First-principles data

* Σ73 (1 1 12)[1-10] symmetric tilt grain boundary in bcc W: RPBE (remark: the same calculation in r2SCAN missed its lab check; may depend on the cell's size) grain boundary energy 1.915 J m-2
* fcc gold bicrystal with a Σ3 [1$\bar{1}$0] asymmetric tilt boundary joining (55$\bar{7}$) and ($\bar{1}$$\bar{1}$3) planes: RPBE (remark: the same calculation in r2SCAN missed its lab check; a lower structure may exist; may depend on the cell's size) grain boundary energy 0.223 J m-2
* the (301)[010] symmetric tilt grain boundary in C11b WSi2: PBEsol (remark: not checked against measurements) grain boundary energy 1.873 J m-2
* (22$\bar{4}$3) twin interface in MoP (WC type): RPBE (remark: not checked against measurements) grain boundary energy 1.739 J m-2
* the (104)[010] symmetric tilt grain boundary in C11b MoSi2: r2SCAN (remark: not checked against measurements) grain boundary energy 1.796 J m-2, excess volume per unit area 0.18 Å
* Σ29 (423)[11-2] symmetric tilt grain boundary in diamond-cubic C: HSE06 (remark: not checked against measurements) grain boundary energy 4.220 J m-2
* β-Ga$_2$O$_3$ ($\bar{1}$11) twin boundary: HSE06 (remark: not checked against measurements) grain boundary energy 1.017 J m-2
* hcp-Zr symmetric tilt GB, GB plane (30$\bar{3}$2), tilt axis [1$\bar{2}$10]: PBEsol (remark: the same calculation in r2SCAN missed its lab check; a lower structure may exist; may depend on the cell's size) grain boundary energy 0.466 J m-2
* Σ13 (320) twin boundary in B20 CoSi: r2SCAN (remark: not checked against measurements; r2SCAN probably overstates its magnetism) grain boundary energy 1.446 J m-2, excess volume per unit area 0.26 Å
* Σ83 (119)[1-10] symmetric tilt grain boundary in diamond-cubic Si: r2SCAN (remark: not checked against measurements; a lower structure may exist; may depend on the cell's size) grain boundary energy 0.605 J m-2, excess volume per unit area 0.17 Å
* the asymmetric 77° grain boundary (3 -1 0)/(1 1 0) in δ-Ni2Si: r2SCAN (remark: not checked against measurements; may depend on the cell's size) grain boundary energy 0.99 J m-2
* the asymmetric 56.4° tilt grain boundary about [111], (-5 9 -4)/(-18 7 11) in fcc Ir: r2SCAN (remark: not checked against measurements; may depend on the cell's size) grain boundary energy 1.42 J m-2
* Σ93 (825)[11-2] symmetric tilt grain boundary in fcc Al: r2SCAN (remark: this method missed its lab check) grain boundary energy 0.63 J m-2, excess volume per unit area 0.41 Å
* asymmetric Σ3 (55$\bar{4}$)//($\bar{1}$$\bar{1}$8) tilt boundary about [1$\bar{1}$0] in BCC Mo: PBEsol (remark: the same calculation in r2SCAN missed its lab check) grain boundary energy 1.139 J m-2
* asymmetric 22.6° grain boundary (13 -11 3)/(7 13 -9) (Σ13) in fcc Cu: RPBE (remark: not checked against measurements) grain boundary energy 0.64 J m-2
* Σ29 (520)[001] symmetric tilt grain boundary in diamond-cubic Ge: PBEsol (remark: not checked against measurements; may depend on the cell's size) grain boundary energy 0.372 J m-2